Simulation summary

| Compound | Space group | Case | Theory | Result | measured |
|---|---|---|---|---|---|
| K2Au | P63/mmc | (11-20) surface | r²SCAN+rVV10 | work function 2.58 eV | - |
| YCu2O4 | C2/c | - | r²SCAN+U | density 6.11 g/cm³; energy above competing phases -43 meV/atom | - |
| cubic B3O6Sn | Pa-3 | - | DFT (PBEsol) | shear modulus 7 GPa; Young's modulus 14 GPa | - |
| tetragonal CaF4O4SZr | I-4 | - | HSE06 hybrid DFT | calculated least direct gap 7.05 eV; density 3.58 g/cm³; energy above competing phases 72 meV/atom | - |
| monoclinic AlHO2 | C2/m | - | r2SCAN meta-GGA | mean surface energy of the equilibrium shape 0.67 J/m²; share of the equilibrium shape on its main form of face 46 %; flatness of the equilibrium shape 1.54; elongation of the equilibrium shape 2.25; sphericity of the equilibrium shape 0.78; formation energy of a 5 nm particle -2.405 eV per atom | AlHO2 (boehmite, Cmcm): mean surface energy 0.5 J/m² |
| tetragonal barium nickel germanide (BaNi2Ge2) | I4/mmm | (103) surface plane, no spin | r²SCAN+rVV10 | surface energy 0.93 J/m² | - |
| Sn2Ge7Si2 | P42/ncm | - | HSEsol | calculated band gap 1.06 eV | - |
| tetragonal intermetallic Pt5Ag2In | P4/mmm | - | r2SCAN meta-GGA | formation energy -0.18 eV per atom | - |